DFT results

SrAg6Ga2 (P4/mmm) was studied in DFT-r2SCAN, where its Re ε_r at 633 nm wavelength equals -16 and its imaginary part of the dielectric function at 633 nm equals 11.

LaAu2Al5 (Immm) was studied in DFT-r2SCAN, where its Re ε_r at 633 nm wavelength equals 4.8 and its imaginary part of the dielectric function at 633 nm equals 31.

Within DFT-r2SCAN, Mo2GeB (P6_3/mmc) is found to have a Re ε_r at 633 nm wavelength of -0.36 and an imaginary part of the dielectric function at 633 nm of 23.

PdSiTe4 (C2/m) was studied in r2SCAN+rVV10, where its Re ε_r at 633 nm wavelength equals 0.33 and its imaginary part of the dielectric function at 633 nm equals 26.

PdZn3 (Pmmn) was studied in DFT-r2SCAN, where its Re ε_r at 633 nm wavelength equals -14 and its imaginary part of the dielectric function at 633 nm equals 12.

Sr4Fe3InO12 (Im-3m) was studied in r2SCAN+U, where its Re ε_r at 633 nm wavelength equals 3.8 and its imaginary part of the dielectric function at 633 nm equals 2.8.

Within DFT-r2SCAN, Li5Hg4Pb (P4/mmm) is found to have a Re ε_r at 633 nm wavelength of -19 and an imaginary part of the dielectric function at 633 nm of 13.

Within DFT-r2SCAN, Sc3Rh5 (Cmmm) is found to have a Re ε_r at 633 nm wavelength of -1.7 and an imaginary part of the dielectric function at 633 nm of 20.

Within DFT-r2SCAN, BaIrGe3 (I4mm) is found to have a Re ε_r at 633 nm wavelength of -5.0 and an imaginary part of the dielectric function at 633 nm of 12.

SrMg5Ge2 (Immm) was studied in DFT-r2SCAN, where its Re ε_r at 633 nm wavelength equals 8.1 and its imaginary part of the dielectric function at 633 nm equals 24.

Within DFT-r2SCAN, LaAgGa (Imm2) is found to have a Re ε_r at 633 nm wavelength of -2.8 and an imaginary part of the dielectric function at 633 nm of 22.

Within DFT-r2SCAN, Y3Au2Zn (P4/mmm) is found to have a Re ε_r at 633 nm wavelength of -2.1 and an imaginary part of the dielectric function at 633 nm of 10.

Within DFT-r2SCAN, Sc4IrZn2Ga (R-3m) is found to have a Re ε_r at 633 nm wavelength of 1.9 and an imaginary part of the dielectric function at 633 nm of 17.

Within DFT-r2SCAN, Sc2MgRh (Immm) is found to have a Re ε_r at 633 nm wavelength of 0.98 and an imaginary part of the dielectric function at 633 nm of 23.

Cu4Ag3Au2 (C2/m) was studied in DFT-r2SCAN, where its Re ε_r at 633 nm wavelength equals -12 and its imaginary part of the dielectric function at 633 nm equals 5.2.

Within r2SCAN+rVV10, Cu2MgAlTe4 (I-42m) is found to have a Re ε_r at 633 nm wavelength of 5.0 and an imaginary part of the dielectric function at 633 nm of 0.86.

Within DFT-r2SCAN, Ta2Ru3Pt2 (C2/m) is found to have a Re ε_r at 633 nm wavelength of 1.3 and an imaginary part of the dielectric function at 633 nm of 29.

Within r2SCAN+rVV10, DyPo (Fm-3m) is found to have a Re ε_r at 633 nm wavelength of -1.4 and an imaginary part of the dielectric function at 633 nm of 4.1.

Within DFT-r2SCAN, Ni3IrGa4 (I4/mmm) is found to have a Re ε_r at 633 nm wavelength of -0.61 and an imaginary part of the dielectric function at 633 nm of 12.

Within DFT-r2SCAN, Mg2Pd5As (Pbam) is found to have a Re ε_r at 633 nm wavelength of -5.7 and an imaginary part of the dielectric function at 633 nm of 22.

Within r2SCAN+rVV10, Ag2MgAlTe4 (I-4) is found to have a Re ε_r at 633 nm wavelength of 4.8 and an imaginary part of the dielectric function at 633 nm of 0.98.

Within DFT-r2SCAN, Sc2CoNi (P4/mmm) is found to have a Re ε_r at 633 nm wavelength of 2.0 and an imaginary part of the dielectric function at 633 nm of 11.

Ba3Rh2In4 (C2/m) was studied in DFT-r2SCAN, where its Re ε_r at 633 nm wavelength equals -3.1 and its imaginary part of the dielectric function at 633 nm equals 14.

Within DFT-r2SCAN, YFe4Al (F-43m) is found to have a Re ε_r at 633 nm wavelength of -0.84 and an imaginary part of the dielectric function at 633 nm of 19.

Within DFT-r2SCAN, MgHfRhIr (F-43m) is found to have a Re ε_r at 633 nm wavelength of -6.3 and an imaginary part of the dielectric function at 633 nm of 11.

Pd2AlSn4 (R-3m) was studied in DFT-r2SCAN, where its Re ε_r at 633 nm wavelength equals -9.7 and its imaginary part of the dielectric function at 633 nm equals 35.

Pd3Cu2Au4 (C2/m) was studied in DFT-r2SCAN, where its Re ε_r at 633 nm wavelength equals -7.9 and its imaginary part of the dielectric function at 633 nm equals 16.

Sc3Ag2Sn (Cmmm) was studied in DFT-r2SCAN, where its Re ε_r at 633 nm wavelength equals 0.87 and its imaginary part of the dielectric function at 633 nm equals 13.

Zr2Pd2Ga3 (C2/m) was studied in DFT-r2SCAN, where its Re ε_r at 633 nm wavelength equals -0.88 and its imaginary part of the dielectric function at 633 nm equals 19.

MgRhPt2 (P4/mmm) was studied in DFT-r2SCAN, where its Re ε_r at 633 nm wavelength equals -21 and its imaginary part of the dielectric function at 633 nm equals 20.

ThCr2Si2-type SmCo2Si2 was studied in DFT-r2SCAN, where its Re ε_r at 633 nm wavelength equals -1.3 and its imaginary part of the dielectric function at 633 nm equals 13.

Within DFT-r2SCAN, Ba2NiIrGa6 (R-3m) is found to have a Re ε_r at 633 nm wavelength of 5.9 and an imaginary part of the dielectric function at 633 nm of 21.